r2SCAN run on AcZn2VN4 (I-42m), +2% strain along the [001] axis, no transverse cell relaxation finished: wavenumber of the lowest-lying optical phonon at the Brillouin zone centre (negative if imaginary) = 128.0 cm⁻¹, relative permittivity ε_r (electronic contribution, averaged over directions) = 8.054, static refractive index n(0) averaged over directions = 2.838